DFT results

According to PBEsol, Na₂NiSe₂ (space group Cmc2₁) has an incompressibility of 38 GPa.